First-principles data

At the ωB97X-D3(BJ) level, the transition state of the gas-phase ligand exchange PtHCl(CO)2 + SiH4 → PtH2(CO)2 + SiH3Cl (singlet path, step 1 of 2) shows a distance between the Pt and Cl atoms whose bond is broken in the reaction of 2.43 Å, a Pt-Cl Mayer bond order (bond broken by the reaction) of 0.62, a distance between the Si and H atoms whose bond is broken in the reaction of 1.66 Å, a Si-H Mayer bond order (bond broken by the reaction) of 0.61, a platinum–hydrogen distance for the bond that the reaction forms of 1.72 Å and a Mayer bond order for the platinum–hydrogen bond established in the course of the reaction of 0.36.